DFT results

At the DFT-r2SCAN level, the point defect Si_{Ga} (3-fold site) in SrGa6 (P4/mmm) (1 in every 24 substituted) shows a substitution energy of 0.6 eV.
At the DFT-r2SCAN level, the (101) surface plane of Ta3W4 (I4/mmm) (9.5 Å thick layer) shows a mean distance to the nearest neighbour of 2.676 Å, a distance between the film's outermost nuclei of 8.668 Å and a shortest distance between two atoms of 2.573 Å.
At the DFT-HSE06 level, the (10-10) surface plane of Ca6AuSb2 (P-62m) (7.1 Å thick layer) shows a work function of 2.9 eV.
At the DFT-PBEsol level, a sheet of NbSn2S6 shows a work function of 6.1 eV.
According to r2SCAN+SOC, Hf substituting for Ca in CaGe2O5 (P-1) (1 in 4) (remark: doubtful: it includes the strain energy of another functional's geometry) has a substitution energy of 1.7 eV.
At the DFT-HSE06 level, CdSnAsSb (Cm) shows a density of states within about 0.4 eV of the Fermi level of 0.048 states/eV per atom.
Measurements on undoped TiO2 (anatase, I41/amd) find a band gap of 3.2 eV (bulk value). At the PBEsol+U level, the point defect Au_{Ti} in ramsdellite-type TiO2 (1 in every 8 substituted) (remark: doubtful) shows a calculated widest gap near the Fermi level of 0.636 eV.
At the PET-OMAD-S (machine-learned potential) level, Sr8Te3Se3 (C2/m) shows a shear modulus (Hill average) of 16.81 GPa, a Young's modulus (Hill average) of 41.60 GPa, a highest zone-centre vibration of the computed cell of 162.5 cm⁻¹, an energy of mixing from Sr4Te3 and Sr4Se3 in the R-3m structure of 17.55 meV/atom, a Poisson's ratio (Hill average) of 0.237 and a longitudinal speed of sound in a polycrystal of 3.385 km/s.